DFT results

1. bare W(110) versus amorphous Si3N4 with 4.3 NH2 and 4.3 NH per nm², initial uptake of tetrakis(dimethylamido)hafnium after the inhibitor (dimethylamino)trimethylsilane (100 Pa; a layer with a one-molecule gap in each cell wherever it stays), precursor at 10 Pa: transition-state theory on optB88-vdW//r²SCAN+rVV10 (no better than guessing on published processes) (remark: r2SCAN+rVV10 missed its lab check on sticking probabilities; first steps on ideal surfaces, not a film's selectivity; one patch of a glass that a learned potential made; the slab has a lower form; this approach missed its lab check on selectivity; uptake on W(110) may be too high) log10 of the uptake rate on W(110) over that on Si3N4 (150 °C) 0.3, log10 of the uptake rate on W(110) over that on Si3N4 (250 °C) 1.9, log10 of the uptake rate on W(110) over that on Si3N4 (350 °C) 3.3